DFT results

densified amorphous SiO2, one Ne atom, at one cell's bottleneck, centred 1.93 Å from the nearest atom of the undisturbed glass, closest contact Ne to O 2.20 Å | transition-state theory on r2SCAN+rVV10 (remark: not checked against measurements; the glass is a bond-switching model; uncertain by an order of magnitude or more; a real film may be far more permeable) | decadic logarithm of the gas permeability coefficient in mol·m⁻¹·s⁻¹·Pa⁻¹ for that cell at infinite dilution and 25 °C: -33.5 | decadic logarithm of the gas permeability coefficient in mol·m⁻¹·s⁻¹·Pa⁻¹ for that cell at infinite dilution and 200 °C: -26.2 | decadic logarithm of the gas permeability coefficient in mol·m⁻¹·s⁻¹·Pa⁻¹ for that cell at infinite dilution and 400 °C: -22.5 | decadic logarithm of the gas permeability coefficient in mol·m⁻¹·s⁻¹·Pa⁻¹ for that cell at infinite dilution and 900 °C: -18.7
CH2-bridged OSG (SiCOH) with CH2 at 25% of the bridging sites (modeled as Si32C16O48H32), one H2 molecule, passing through a ring of 8 Si, 2 C and 6 O at one cell's bottleneck, centered 1.54 Å from the nearest atom of the glass before gas insertion, closest approach H to H 2.17 Å | transition-state theory on r2SCAN+rVV10 (remark: not checked against measurements; the glass is a bond-switching model; the top is approximate, as no saddle converged; uncertain by an order of magnitude or more; a real film may be far more permeable) | decadic logarithm of the gas permeability coefficient in mol·m⁻¹·s⁻¹·Pa⁻¹ for that cell at infinite dilution and 25 °C: -17.6 | decadic logarithm of the gas permeability coefficient in mol·m⁻¹·s⁻¹·Pa⁻¹ for that cell at infinite dilution and 200 °C: -15.6 | decadic logarithm of the gas permeability coefficient in mol·m⁻¹·s⁻¹·Pa⁻¹ for that cell at infinite dilution and 400 °C: -14.6
amorphous SiOCN with 11% H (modelled as Si40O40N18C10H14), one Xe atom, at one cell's bottleneck, in a ring of 7 Si, 2 N and 5 O atoms, centred 1.79 Å from the nearest atom of the undisturbed glass, closest contact Xe to O 2.66 Å | transition-state theory on r2SCAN+rVV10 (remark: not checked against measurements; the glass is a bond-switching model; uncertain by an order of magnitude or more; a real film may be far more permeable) | decadic logarithm of the gas permeability coefficient in mol·m⁻¹·s⁻¹·Pa⁻¹ for that cell at infinite dilution and 200 °C: -65.1 | decadic logarithm of the gas permeability coefficient in mol·m⁻¹·s⁻¹·Pa⁻¹ for that cell at infinite dilution and 400 °C: -50.1
organosilicate glass (SiCOH) in porous form (methyl:Si = 2:3, cell formula Si$_{27}$C$_{18}$O$_{45}$H$_{54}$), one HCl molecule | transition-state theory on r2SCAN+rVV10 (remark: not checked against measurements; the glass is a bond-switching model; may hold only below about 10^5 Pa; uncertain by an order of magnitude or more; a real film may be far more permeable; in some cells a lower path may be missing, or the top is approximate, as no saddle converged, or the gas only turns or shifts at the saddle) | lg P at 25 °C (permeability P in mol/(m·s·Pa), dilute permeant, median over 5 cells): -10.3
phosphosilicate glass with one P to eight Si (modelled as Si32P4O74), one HCl molecule, at one cell's bottleneck, in a ring of 8 Si and 8 O atoms, centred 1.66 Å from the nearest atom of the undisturbed glass, closest contact H to O 1.91 Å | transition-state theory on r2SCAN+rVV10 (remark: not checked against measurements; the glass is a bond-switching model; may hold only below about 10^5 Pa; for the intact gas, which may also react with the glass; uncertain by an order of magnitude or more; a real film may be far more permeable) | decadic logarithm of the gas permeability coefficient in mol·m⁻¹·s⁻¹·Pa⁻¹ for that cell at infinite dilution and 25 °C: -39.2
organosilicate glass (SiCOH) with one methyl group to each Si (modelled as Si22C22O33H66), one CH4 molecule, at one cell's bottleneck, centred 1.67 Å from the nearest atom of the undisturbed glass, closest contact H to H 2.10 Å | transition-state theory on r2SCAN+rVV10 (remark: not checked against measurements; the glass is a bond-switching model; uncertain by an order of magnitude or more; a real film may be far more permeable) | decadic logarithm of the gas permeability coefficient in mol·m⁻¹·s⁻¹·Pa⁻¹ for that cell at infinite dilution and 25 °C: -19.6 | decadic logarithm of the gas permeability coefficient in mol·m⁻¹·s⁻¹·Pa⁻¹ for that cell at infinite dilution and 200 °C: -17.6 | decadic logarithm of the gas permeability coefficient in mol·m⁻¹·s⁻¹·Pa⁻¹ for that cell at infinite dilution and 400 °C: -16.5
a-SiBCN containing 8 at.% H (Si$_{28}$B$_{24}$N$_{54}$C$_{8}$H$_{10}$ cell), one triplet O2 molecule | transition-state theory on r2SCAN on r2SCAN+rVV10 geometries (remark: not checked against measurements; the glass is a bond-switching model; the search can miss sites where the gas takes an electron or reacts; may hold only below about 10^5 Pa; for the intact gas, which may also react with the glass; may be too low, as a cell with no path isn't counted; uncertain by an order of magnitude or more; a real film may be far more permeable; in some cells another electronic state may be lower, or the gas reacts beyond the saddle, or counted from a lower form of the glass, or the gas is partly an ion, which semilocal DFT favours, or some of the gas's spin passes to the glass) | lg P at 25 °C (permeability P in mol/(m·s·Pa), dilute permeant, median over 4 cells): -38.5
amorphous Si:H at 10 at.% H concentration (cell composition H$_{12}$Si$_{108}$), one H2O molecule | transition-state theory on r2SCAN on r2SCAN+rVV10 geometries (remark: not checked against measurements; a learned potential made the glass; may hold only below about 10^4 Pa; for the intact gas, which may also react with the glass; uncertain by an order of magnitude or more; a real film may be far more permeable; in some cells the gas is partly an ion, which semilocal DFT favours, or a lower path may be missing, or what the saddle joins is unconfirmed, or one of the path's saddles is unconfirmed, so the barrier may be too low) | lg P at 25 °C (permeability P in mol/(m·s·Pa), dilute permeant, median over 5 cells): -63.4
hydrogenated amorphous carbon (a-C:H) with 36% H (modelled as C96H54), one CO2 molecule, at one cell's bottleneck, centred 1.79 Å from the nearest atom of the undisturbed glass, closest contact O to H 1.90 Å | transition-state theory on r2SCAN+rVV10 (remark: not checked against measurements; the glass is a bond-switching model; may hold only below about 10^4 Pa; for the intact gas, which may also react with the glass; uncertain by an order of magnitude or more; a real film may be far more permeable) | decadic logarithm of the gas permeability coefficient in mol·m⁻¹·s⁻¹·Pa⁻¹ for that cell at infinite dilution and 25 °C: -35.5
amorphous silicon oxycarbide with 9% C and no H (modelled as Si42C10O64), one Kr atom, at one cell's bottleneck, in a ring of 12 Si, 1 C and 11 O atoms, centred 2.78 Å from the nearest atom of the undisturbed glass, closest contact Kr to O 2.90 Å | transition-state theory on r2SCAN+rVV10 (remark: not checked against measurements; the glass is a bond-switching model; may hold only below about 10^4 Pa; uncertain by an order of magnitude or more; a real film may be far more permeable) | decadic logarithm of the gas permeability coefficient in mol·m⁻¹·s⁻¹·Pa⁻¹ for that cell at infinite dilution and 25 °C: -15.5
hydrogenated amorphous silicon carbide (SiC:H) with 42% H (modelled as Si40C44H60), one He atom, at one cell's bottleneck, in a ring of 12 Si and 12 C atoms, centred 1.6 Å from the nearest atom of the undisturbed glass, closest contact He to H 1.82 Å | transition-state theory on r2SCAN+rVV10 (remark: not checked against measurements; the glass is a bond-switching model; uncertain by an order of magnitude or more; a real film may be far more permeable) | decadic logarithm of the gas permeability coefficient in mol·m⁻¹·s⁻¹·Pa⁻¹ for that cell at infinite dilution and 25 °C: -24.5 | decadic logarithm of the gas permeability coefficient in mol·m⁻¹·s⁻¹·Pa⁻¹ for that cell at infinite dilution and 200 °C: -20.4 | decadic logarithm of the gas permeability coefficient in mol·m⁻¹·s⁻¹·Pa⁻¹ for that cell at infinite dilution and 400 °C: -18.3
amorphous SiCN:H dielectric whose H atomic fraction is 39% (represented by Si$_{36}$N$_{22}$C$_{28}$H$_{54}$), one H2O molecule, one simulation cell's bottleneck, Si13C10N3 ring, centered 1.92 Å from the closest atom of the pristine glass, closest contact H···H = 1.95 Å | transition-state theory on r2SCAN+rVV10 (remark: not checked against measurements; the glass is a bond-switching model; may hold only below about 10^3 Pa; for the intact gas, which may also react with the glass; uncertain by an order of magnitude or more; a real film may be far more permeable) | decadic logarithm of the gas permeability coefficient in mol·m⁻¹·s⁻¹·Pa⁻¹ for that cell at infinite dilution and 25 °C: -18.2
amorphous phase of Si$_{4}$O$_{5}$N$_{2}$, one Kr atom | transition-state theory on rev-vdW-DF2 on r2SCAN+rVV10 geometries (remark: not checked against measurements; a learned potential made the glass; uncertain by an order of magnitude or more; a real film may be far more permeable) | lg P at 25 °C (permeability P in mol/(m·s·Pa), dilute permeant, median over 5 cells): -64.4 | lg P at 200 °C (permeability P in mol/(m·s·Pa), dilute permeant, median over 5 cells): -45.8 | lg P at 400 °C (permeability P in mol/(m·s·Pa), dilute permeant, median over 5 cells): -36.4 | lg P at 900 °C (permeability P in mol/(m·s·Pa), dilute permeant, median over 5 cells): -26.9
amorphous phase of Al$_{2}$SiO$_{5}$, one H2 molecule, at the migration bottleneck of one glass model, inside a ring with 3 Al, 3 Si and 6 O members, centred 1.74 Å from the nearest atom before gas insertion, tightest contact 2.06 Å from guest H to host O | transition-state theory on r2SCAN+rVV10 (remark: not checked against measurements; a learned potential made the glass; uncertain by an order of magnitude or more; a real film may be far more permeable) | decadic logarithm of the gas permeability coefficient in mol·m⁻¹·s⁻¹·Pa⁻¹ for that cell at infinite dilution and 25 °C: -29.9 | decadic logarithm of the gas permeability coefficient in mol·m⁻¹·s⁻¹·Pa⁻¹ for that cell at infinite dilution and 200 °C: -23.8 | decadic logarithm of the gas permeability coefficient in mol·m⁻¹·s⁻¹·Pa⁻¹ for that cell at infinite dilution and 400 °C: -20.7 | decadic logarithm of the gas permeability coefficient in mol·m⁻¹·s⁻¹·Pa⁻¹ for that cell at infinite dilution and 900 °C: -17.5
organosilicate glass (SiCOH) with one methyl group to three Si (modelled as Si30C10O55H30), one Kr atom | transition-state theory on PBE0-D3(BJ) on r2SCAN+rVV10 geometries (remark: not checked against measurements; the glass is a bond-switching model; uncertain by an order of magnitude or more; a real film may be far more permeable) | lg P at 25 °C (permeability P in mol/(m·s·Pa), dilute permeant, median over 5 cells): -26.0 | lg P at 200 °C (permeability P in mol/(m·s·Pa), dilute permeant, median over 5 cells): -21.5 | lg P at 400 °C (permeability P in mol/(m·s·Pa), dilute permeant, median over 5 cells): -19.2
amorphous phase of Nb$_{2}$O$_{5}$, one Ne atom | transition-state theory on r2SCAN+rVV10 (remark: not checked against measurements; a learned potential made the glass; uncertain by an order of magnitude or more; a real film may be far more permeable; in some cells the top is approximate, as no saddle converged) | lg P at 25 °C (permeability P in mol/(m·s·Pa), dilute permeant, median over 5 cells): -27.6 | lg P at 200 °C (permeability P in mol/(m·s·Pa), dilute permeant, median over 5 cells): -22.4 | lg P at 400 °C (permeability P in mol/(m·s·Pa), dilute permeant, median over 5 cells): -19.8
amorphous phase of Si$_{2}$N$_{2}$O, one Ar atom | transition-state theory on r2SCAN on r2SCAN+rVV10 geometries (remark: not checked against measurements; a learned potential made the glass; uncertain by an order of magnitude or more; a real film may be far more permeable) | lg P at 25 °C (permeability P in mol/(m·s·Pa), dilute permeant, median over 5 cells): -101.8 | lg P at 200 °C (permeability P in mol/(m·s·Pa), dilute permeant, median over 5 cells): -69.6 | lg P at 400 °C (permeability P in mol/(m·s·Pa), dilute permeant, median over 5 cells): -53.2 | lg P at 900 °C (permeability P in mol/(m·s·Pa), dilute permeant, median over 5 cells): -36.7
B/P co-doped amorphous silica (3 B and 2 P per 14 Si, Si$_{28}$B$_{6}$P$_{4}$O$_{75}$ supercell), one HCl molecule | transition-state theory on r2SCAN+rVV10 (remark: not checked against measurements; the glass is a bond-switching model; may hold only below about 10^4 Pa; for the intact gas, which may also react with the glass; uncertain by an order of magnitude or more; a real film may be far more permeable; in some cells the gas reacts beyond the saddle, or the top is approximate, as no saddle converged) | lg P at 25 °C (permeability P in mol/(m·s·Pa), dilute permeant, median over 5 cells): -32.2
amorphous phase of Ga$_{2}$O$_{3}$, one H2 molecule, one amorphous cell, at its Ga4O4 ring bottleneck, nearest atom 1.98 Å from the center in the gas-free matrix, minimum penetrant–matrix distance H–O 1.89 Å | transition-state theory on r2SCAN+rVV10 (remark: not checked against measurements; a learned potential made the glass; for the intact gas, which may also react with the glass; uncertain by an order of magnitude or more; a real film may be far more permeable) | decadic logarithm of the gas permeability coefficient in mol·m⁻¹·s⁻¹·Pa⁻¹ for that cell at infinite dilution and 25 °C: -41.1 | decadic logarithm of the gas permeability coefficient in mol·m⁻¹·s⁻¹·Pa⁻¹ for that cell at infinite dilution and 200 °C: -31.0 | decadic logarithm of the gas permeability coefficient in mol·m⁻¹·s⁻¹·Pa⁻¹ for that cell at infinite dilution and 400 °C: -25.9
Si$_{40}$O$_{70}$ model of amorphous SiOₓ with x = 1.75, one H2O molecule, one amorphous cell, at its Si7O6 ring bottleneck, nearest atom 1.98 Å from the center in the gas-free matrix, minimum penetrant–matrix distance H–O 1.80 Å | transition-state theory on r2SCAN+rVV10 (remark: not checked against measurements; the glass is a bond-switching model; may hold only below about 10^3 Pa; uncertain by an order of magnitude or more; a real film may be far more permeable) | decadic logarithm of the gas permeability coefficient in mol·m⁻¹·s⁻¹·Pa⁻¹ for that cell at infinite dilution and 25 °C: -22.5
amorphous phase of HfO$_{2}$, one Ne atom, bottleneck of one cell, d(center–nearest atom) = 1.31 Å in the unperturbed host, guest–host d$_{min}$ = 2.22 Å for Ne···O | transition-state theory on r2SCAN+rVV10 (remark: not checked against measurements; a learned potential made the glass; bonds of the glass change; the gas only turns or shifts at the saddle; a lower path may be missing; uncertain by an order of magnitude or more; a real film may be far more permeable) | decadic logarithm of the gas permeability coefficient in mol·m⁻¹·s⁻¹·Pa⁻¹ for that cell at infinite dilution and 25 °C: -63.9 | decadic logarithm of the gas permeability coefficient in mol·m⁻¹·s⁻¹·Pa⁻¹ for that cell at infinite dilution and 200 °C: -45.4 | decadic logarithm of the gas permeability coefficient in mol·m⁻¹·s⁻¹·Pa⁻¹ for that cell at infinite dilution and 400 °C: -36.0
amorphous phase of TiO$_{2}$, one H2O molecule, one amorphous cell, at its Ti5O5 ring bottleneck, nearest atom 1.6 Å from the center in the gas-free matrix, minimum penetrant–matrix distance H–O 1.48 Å | transition-state theory on r2SCAN+rVV10 (remark: not checked against measurements; a learned potential made the glass; bonds of the glass change; for the intact gas, which may also react with the glass; a lower path may be missing; uncertain by an order of magnitude or more; a real film may be far more permeable) | decadic logarithm of the gas permeability coefficient in mol·m⁻¹·s⁻¹·Pa⁻¹ for that cell at infinite dilution and 200 °C: -33.4 | decadic logarithm of the gas permeability coefficient in mol·m⁻¹·s⁻¹·Pa⁻¹ for that cell at infinite dilution and 400 °C: -28.3